- α-GaO$_2$H (Pnma, no. 62), at 300 K: r2SCAN median MFP of heat-carrying phonons 41 nm, median heat-carrier speed 3.5 km s⁻¹, median lifetime of the phonons responsible for heat conduction 9.5 ps
- GaGeSb (P-3m1, no. 164), at 600 K: r2SCAN+rVV10 median MFP of heat-carrying phonons 95 nm, median heat-carrier speed 2.4 km s⁻¹, median lifetime of the phonons responsible for heat conduction 38 ps